Q: What does HSE06 give for K2Na2ThS4 (C2/m, monoclinic) (remark: doubtful: it includes the strain energy of another functional's geometry)?
A: The ΔH_f is -1.6 eV/atom.

Task: estimate the LDA result for LaScGe2O7 (C2) (remark: doubtful: it includes the strain energy of another functional's geometry).
Answer: ΔH_f -2.8 eV/atom

Task: estimate the GGA-PBEsol result for InGaTe2 (R-3m, rhombohedral).
Answer: ΔH_f -0.3 eV/atom

Q: What does HSE06 give for ScAlGa (Cmcm, orthorhombic)?
A: The ΔH_f is -0.6 eV/atom.